{"compound": "K2NiF4-type strontium orthostannate", "space_group": "#139", "method": "PBEsol", "lowest optical phonon at the zone centre (negative if imaginary) [cm⁻¹]": 81.22}
{"compound": "Ga4AlAs5", "space_group": "#119", "method": "PBE", "lowest optical phonon at the zone centre (negative if imaginary) [cm⁻¹]": 58.41}
{"compound": "molybdenum diselenide (MoSe2)", "system": "two-dimensional crystal", "method": "PBEsol", "lowest optical phonon at the zone centre (negative if imaginary) [cm⁻¹]": 167.6}
{"compound": "tetragonal silver gallium sulfide", "method": "LDA", "lowest optical phonon at the zone centre (negative if imaginary) [cm⁻¹]": 27.77}
{"compound": "WMoPt2", "space_group": "#25", "method": "MACE-MPA-0 (machine-learned potential)", "lowest optical phonon at the zone centre (negative if imaginary) [cm⁻¹]": 81.27}
{"compound": "ferroelectric orthorhombic hafnium oxide", "system": "under uniaxial strain of +1.6% in the [010] direction", "method": "PBEsol", "lowest optical phonon at the zone centre (negative if imaginary) [cm⁻¹]": 121.1, "mean electronic relative permittivity": 5.079, "long-wavelength refractive index (mean over directions)": 2.254, "lab value": "unstrained HfO2 (phase not stated): electronic permittivity = 4 (refractive index squared), refractive index = 2.122 (at 589 nm)"}
{"compound": "nickel disilicide (NiSi2)", "space_group": "#225", "method": "r2SCAN", "lowest optical phonon at the zone centre (negative if imaginary) [cm⁻¹]": 318.3}
{"compound": "CdZnAsI", "space_group": "#160", "system": "biaxial ε∥ = -1%, (0001) plane", "method": "PBEsol", "lowest optical phonon at the zone centre (negative if imaginary) [cm⁻¹]": 37.23}